{"compound": "ScAlNAs", "space_group": "R3m", "system": "lattice parameters set to GaAlNAs values", "method": "PET-OMat-S (machine-learned potential)", "lowest optical phonon at the zone centre (negative if imaginary) [cm⁻¹]": -33.02}
{"compound": "Mg2Sn2SSe3", "space_group": "Pmm2", "method": "HISS", "electron effective mass [m_e]": 0.25}
{"compound": "CsAuCl6 (cesium gold chloride)", "space_group": "R-3", "method": "r²SCAN", "calculated smallest direct gap [eV]": 1.428}
{"compound": "intermetallic Pt3Au2", "space_group": "P-3m1", "system": "(11-20) in-plane biaxial strain of +3%, no out-of-plane cell relaxation", "method": "GGA-PBEsol", "density of states within about 0.2 eV of the Fermi level [states/eV per atom]": 1.019, "energy relative to the unstrained cell [meV/atom]": 40.92, "mean in-plane stress, positive in tension [GPa]": 12.68}
{"compound": "Ca2Ni3P4 (calcium nickel phosphide)", "space_group": "P-4m2", "method": "DFT-LDA", "formation energy [eV/atom]": -0.96}
{"compound": "Cu2HgSiSTeSe2", "space_group": "Cm", "method": "GGA-PBEsol", "shear modulus (Hill average) [GPa]": 25.28, "Young's modulus (Hill average) [GPa]": 67.48, "highest zone-centre vibration of the computed cell [cm⁻¹]": 449.4, "energy of mixing from Cu2HgSiSSe3 and Cu2HgSiSTe3 in the Cm structure [meV/atom]": 4.460, "Poisson's ratio (Hill average)": 0.335, "longitudinal speed of sound in a polycrystal [km/s]": 4.035}
{"compound": "Na2Hf2O5", "space_group": "C2/m", "method": "GGA-PBEsol", "electron effective mass [m_e]": 0.52}
{"compound": "Pb2SSe", "space_group": "I41/amd", "system": "at 2 GPa", "method": "HSE", "lowest optical phonon at the zone centre (negative if imaginary) [cm⁻¹]": 26.41}
{"compound": "Sc2LaCu", "space_group": "P4mm", "method": "r²SCAN", "mean Fermi velocity [10⁵ m/s]": 3.093, "spin polarisation near the Fermi level [%]": -7.55, "Drude plasma energy (mean over directions) [eV]": 3.126, "Drude plasma energy (in the basal plane) [eV]": 3.649, "Drude plasma energy (along c) [eV]": 1.640, "resistivity times mean free path, ρλ (mean over directions) [10⁻¹⁶ Ω m²]": 19.49}
{"compound": "CdI2Cl", "space_group": "C2", "method": "HSE", "formation energy [eV/atom]": -0.69}
{"compound": "Rb2PdF5", "space_group": "P4/mmm", "system": "-1.2% biaxial strain in the (100) plane", "method": "GGA-PBEsol", "density of states within about 0.2 eV of the Fermi level [states/eV per atom]": 0.063, "energy relative to the unstrained cell [meV/atom]": 1.443, "mean in-plane stress, positive in tension [GPa]": -1.032}
{"compound": "BaPbSe2", "space_group": "R-3m", "method": "PET-MAD-S 1.6 (machine-learned potential)", "remark": "without LO-TO splitting", "highest zone-center phonon [cm-1]": 142}